Simulation summary

- freestanding (-111)-oriented monoclinic Hf0.5Zr0.5O2 (P21/c) thin film with a thickness of 6 cation layers, Hf and Zr in alternate planes, bare, doped with 1 N for O and 1 F for O per 44 Å² cell, dopants in the middle layers: r2SCAN on r2SCAN+rVV10 geometries (remark: not checked against measurements) nitrogen dissolution energy (HF + NH3 in, H2O out) 1.689 eV per N, abs. change in face-to-face E_vac offset (doped vs. undoped) 0.15 eV
- H-covered Si(001)-2×1, reaction GeH3SiH3(g) + H* → SiH3* + GeH4(g) (exchange with a surface group; the molecule's Si atom gives one of its own H atoms to the leaving group, and takes the surface's) at a surface Si atom, 2.36 nm² cell: r2SCAN+rVV10 (remark: not checked against measurements) binding energy of the reactant to the surface (negative if bound) -0.36 eV, reaction energy from separated reactants to separated products -0.15 eV, reaction energy from isolated reactants to adsorbed products (before desorption) -0.29 eV, energy cost of releasing the product molecule from the surface into the gas phase 0.15 eV
- Mo (Im-3m), interstitial N paired with Mn substituting for Mo, 108-site supercell, 3.52 Å apart, sharing 2 host neighbours, N beside 6 Mo: r²SCAN (remark: the functionals find different magnetic states; this functional magnetizes the host in some of these cells, perhaps spuriously) μ(Mn) 3.52 μB, μ(N) 0.01 μB
- α-Al2O3, Ta_i defect, net spin 2 μB at charge -1 and 1 μB at charge -2, in a metastable form at charge -1: HSE06 + one-dimensional multiphonon theory (remark: one charge is never the lowest (negative U); such values missed their lab check badly, and real capture can be far faster) σ_n(T = 300 K) for direct multiphonon capture of an electron at a defect of charge -1 1.4e-19 cm², σ_n(T = 150 K) for direct multiphonon capture of an electron at a defect of charge -1 2.2e-20 cm², σ_n(T = 450 K) for direct multiphonon capture of an electron at a defect of charge -1 4.3e-19 cm², electron capture coefficient C_n at room temperature by direct multiphonon capture, initial charge state -1 2.6e-12 cm³/s, local Arrhenius activation energy of the electron-capture cross-section σ_n at about 300 K, trap charge -1 before capture 0.07 eV
- TaC (Fm-3m), Os migration by the vacancy mechanism, on C's site, paired with a vacancy of C: PBEsol on r2SCAN geometries (remark: not checked against measurements) E_b(solute–vacancy), with E_b > 0 for attraction 0.12 eV
- third transition state of NH3-aided water attack on the silicon nitride model cluster Si(NHSiH3)2(NH2)-NH2 in aqueous solution (Si–N cleavage pathway), 3 further explicit waters, etchant at 1 mol/L, associative path; at this point: Si-N breaks: B3LYP-D4/C-PCM Si–N(leaving group) distance 2.509 angstrom, abs(ν_imag) 112 cm^-1
- amorphous SiO2 surface bearing 1.4 free OH groups per square nanometer, etch step (*O)3Si(OH) + HF(g) + HF(g) → (*O)3SiF + HF(g) + H2O(g) (HF replacing OH, with a second HF as the proton's relay), at the Si that starts bonded to O at 1.62, O at 1.64, O at 1.64 and O at 1.66 Å, whose 1.62 Å bond breaks, 1.45 nm² cell: rev-vdW-DF2//r2SCAN+rVV10 (remark: r2SCAN+rVV10 missed its lab check on barriers; one patch of a glass that a learned potential made; one site of one small amorphous model; other bonds change too; the surface is metastable, as it has a lower form) E_a (from the adsorbed state) 0.92 eV
- a-InGaO (In:Ga = 1:2), O atom (neighbours Ga at 2.02 Å (which has 4 O), In at 2.10 Å (5 O), Ga at 2.20 Å (5 O), In at 2.23 Å (5 O); 2.4 Å from the defect) at an O vacancy (charge 0; the missing O was bonded to 3 In and 1 Ga; nearest metals Ga at 1.8 Å, In at 2.0 Å, In at 2.0 Å, In at 2.8 Å and In at 3.6 Å): r2SCAN with half a core hole (remark: such values missed their lab check; a learned potential made the glass) O K-edge NEXAFS onset shift referenced to the same atom without the defect -0.52 eV, shift of the intensity-weighted mean energy of the O K-edge absorption vs. the same atom with the defect absent -0.49 eV
- MoBr3···SiBrCl3 product complex formed by gas-phase abstraction from MoBr4 by SiCl3, quartet: ωB97X-D3(BJ) entropy with respect to the infinitely separated reactants (298 K, 1 bar) -164.9 J/(mol K), bond length d_Mo–Cl of the additional bond between the two reacting species 2.71 angstrom, Mayer bond order of the additional Mo–Cl bond between the two reactants 0.29, net Hirshfeld charge on the first reactant moiety -0.28 e, spin density summed over the first reactant's atoms 2.93
- elementary step NH3* → NH2* + H* on Ir(111) precovered with 1.2 cyclopentadienyl groups per nm², 1.61 nm² cell: harmonic transition-state theory on optB88-vdW//rev-vdW-DF2 (remark: the same calculation in rev-vdW-DF2 missed its lab check on clean surfaces' barriers; any barrier to entering the layer is left out) log10 of the reactive sticking coefficient at 300 °C, neglecting site blocking by the layer -4.1
- 4H-SiC (P6_3mc), Be_C defect, 4H polytype, charge +3, spin 1/2, on the quasi-cubic site of C, about C1 symmetry, nucleus: Be with 3 C at 1.83 to 1.84 Å and 6 Si at 2.24 to 2.37 Å, part of the defect, 3.9 Å from the atom with the most spin: HSE ⁹Be hyperfine eigenvalue with the smallest magnitude -10.8 MHz, intermediate-magnitude principal ⁹Be hyperfine value -11 MHz, largest in absolute value of the three ⁹Be principal hyperfine couplings -16.1 MHz
- hexagonal La2O3 (P-3m1), vanadium (V, which isn't a vacancy) on La's site, net spin 2 μB at charge 0 and 3 μB at charge -1: DD-r2SCAN (remark: the host also self-traps holes; such values missed their lab check) vertical luminescence energy for valence-band hole capture, initial defect charge -1 2.26 eV
- cubic diamond (C), Cr_C defect, in its lowest form at each charge: HSE shift of the defect formation energy on -1.5% hydrostatic volume change, q = -1, Fermi level pinned at the valence band maximum 449 meV, shift of the defect formation energy on +1.5% hydrostatic volume change, q = -1, Fermi level pinned at the valence band maximum -440 meV, formation energy relative to the unstrained crystal at -2% biaxial strain in the (001) plane, most stable orientation, defect charge -1, Fermi energy at the valence band edge 782 meV, formation energy relative to the unstrained crystal at +2% biaxial strain in the (001) plane, most stable orientation, defect charge -1, Fermi energy at the valence band edge -1371 meV, formation energy at -1% strain under [110] uniaxial stress relative to the unstrained crystal, charge state -1, energetically most favourable orientation, Fermi level at the valence band maximum 175 meV, formation energy at +1% strain under [110] uniaxial stress relative to the unstrained crystal, charge state -1, energetically most favourable orientation, Fermi level at the valence band maximum -338 meV
- the first transition state in the aqueous cleavage of the Si-Cl bond of Si(SiH3)3-Cl (a cluster model of silicon after a halogen's etch) by HF2⁻, 1 further explicit water, etchant at 1 mol/L, associative path; at this point: Si-F forms: ωB97M-V/SMD//B3LYP-D4 Si-Cl Wiberg bond order (bond to the leaving group) 0.65, q_IAO(central Si) 0.28 e, IAO-derived partial atomic charge on the Cl being displaced -0.50 e, Wiberg bond index (WBI) for the incipient Si–F bond 0.15
- gaseous S(NEt2)2⁺, doublet, cation of: bis(diethylamido)sulfur: ωB97X-D3(BJ) minimum center–ligand bond length r(S–N) 1.598 angstrom, longest centre–ligand distance r_max(S–N) 1.654 angstrom, nitrogen–sulfur–nitrogen angle 108 degrees
- 0°-aligned MgBr2-on-HfSe2 heterobilayer in the AbC AbC registry, sites lettered from the bottom, anions in capitals, strained to a common lattice: optB86b-vdW (remark: not checked against measurements; sensitive to the choice of valence shells) vdW gap d_vdW (atomic plane to atomic plane) 3.181 angstrom